Simulation summary

We ran PET-MAD-S 1.6+D3(BJ) (machine-learned potential) on 2H-SnS2 in No. 164 and found that its volume per atom is 22.9 Å^3/atom.